| crystal | space group | system | theory | result |
|---|---|---|---|---|
| IrAl3 | P-3m1 | - | r²SCAN | density of states within about 0.2 eV of the Fermi level 0.386 states/eV per atom; Drude plasma energy (mean over directions) 6.388 eV; Drude plasma energy (in the basal plane) 6.499 eV; Drude plasma energy (along c) 6.162 eV; resistivity times mean free path, ρλ (mean over directions) 10.07 10⁻¹⁶ Ω m²; resistivity times mean free path, ρλ (in the basal plane) 9.802 10⁻¹⁶ Ω m² |
| MoAs2 | C2/m | under 5 GPa | GGA-PBEsol | density of states within about 0.2 eV of the Fermi level 0.327 states/eV per atom; shear modulus (Hill average) 103.1 GPa; Young's modulus (Hill average) 259.7 GPa; Poisson's ratio (Hill average) 0.259; longitudinal speed of sound in a polycrystal 6.128 km/s; transverse speed of sound in a polycrystal 3.495 km/s |